Simulation summary

We ran r2SCAN+rVV10 on the reaction Y-O + NH3 → Y-NH2 + H-O of one molecule with one Y-O bond in Y2O3 (amorphous) (at the TS, representative 2.16 Å Y–O bond, attacked Y with 6 O neighbours, leaving O with 4 Y neighbours at 87°, 100°, 105° to the bond) (remark: a learned potential made the glass; other bonds change too; the attacked bond doesn't fully break) and found that its imaginary frequency ωi of the unstable mode in an otherwise rigid glass is 151 cm⁻¹, its Y–O distance (attacked atom to leaving atom) is 2.69 Å, its internuclear distance r between the attacked yttrium and the nitrogen of the attacking molecule is 2.46 Å, its distance of the transferred hydrogen atom from the molecule's nitrogen atom is 1.19 Å and its distance of the transferred hydrogen atom from the leaving oxygen atom is 1.30 Å.
When Sn-substituted perovskite BaZrO3 (2 Sn on Zr sites per 8 formula units) (one quasi-random structure, cell and atomic positions fully optimized) is calculated with PBEsol (remark: not checked against measurements), the energy of formation from the perovskites, 0.75 BaZrO3 + 0.25 BaSnO3 is -48.8 meV per formula unit.
We ran r2SCAN on β-Ga2O3 (C2/m) with Pb on 8.33% of the Ga sites (3.2×10²¹ cm⁻³) (periodic array of neutral dopants, site beside 6 O, at the undoped r2SCAN lattice, site symmetry m, no spin-orbit coupling) (remark: not checked against measurements; its carriers are neither clearly free nor bound) and found that its theoretical mean in-gap impurity-band position ⟨EIB⟩ − E_VBM (majority spin) is 2.32 eV, its theoretical in-gap impurity band minimum above the VBM (majority spin) is 1.63 eV, its theoretical in-gap IB maximum, E_max − Ev (majority spin) is 2.52 eV, its occupied fraction of the impurity-derived majority-spin gap states is 92 %, its dopant (Pb) contribution to the spin-majority defect band in the gap is 38 % and its contribution of the atoms neighboring Pb to the majority-spin in-gap impurity band is 50 %.
When the gas-phase reaction [AlMe2Et]2 → 2 AlMe2Et is calculated with a collision-limit estimate on ωB97M-V//PBE0-D3(BJ) (remark: not checked against measurements), the log10(k∞,max/s⁻¹) at 200 °C is 11.8.
We ran RPBE//r2SCAN+rVV10 on the reaction B(C2H5)2* → BC2H5* + H* + C2H4(g) (β-hydride elimination; the group's β H atom goes to a surface Ge atom that is three or more bonds from its site) at the two atoms of one dimer (Ge-B(C2H5)2 and Ge-H) on Ge(001) 2×1 surface without co-adsorbates (in-plane supercell area 2.56 nm²) (remark: not checked against measurements; a spin crossing wasn't calculated; the saddle covers only part of the step) and found that its overall activation energy, largest rise from any state to a later one, with desorption included is 2.09 eV.
We ran HSE06 ΔSCF on r2SCAN+rVV10 geometries on a Sn atom (in C5H15N2Sn; bonded to 2 N and C, and to 2 O of the surface) of the adsorbed product of the step O-H* + SnMe(NMe2)3 → O-SnMe(NMe2)2* + HNMe2 on hydroxylated w-ZnO(0001) with a bridging OH coverage of 5.6 nm⁻² (areal coverage of 0.92 per square nanometer) (remark: not checked against measurements; the slab has an unscreened polarization field; the product may have lower forms) and found that its core-level Sn 3d5/2 binding-energy shift (relative to Sn bonded to 3 N and C in gaseous SnMe(NMe2)3) is -2.31 eV.
When Mn_6 on Ru(0001) with every fcc hollow filled by H (energetically preferred 3D or upright adsorption geometry) is calculated with r2SCAN+rVV10, the shortest intracluster Mn–Mn distance is 2.38 Å, the closest contact with a surface H atom is 1.95 Å, the net atomic charge summed over the cluster, Bader method is 2.60 e, the Hirshfeld-partitioned net spin moment on the supported cluster is 1.4 μB and the adhesion energy of the cluster to the support, without cluster relaxation energy (positive = attractive) is 10.46 eV.
When a Si dangling bond back-bonded to three C atoms near the SiO2/4H-SiC(11-20) interface (0.8 Å into the 4H-SiC from interface 1, total charge 0, reaction: Si-H + H2O → Si-OH + H2) is calculated with RPBE (remark: one path at one site in one model; the reactants have a lower arrangement; the products have a lower arrangement; not checked against measurements), the energy change of the reaction (products minus reactants) is 1.19 eV.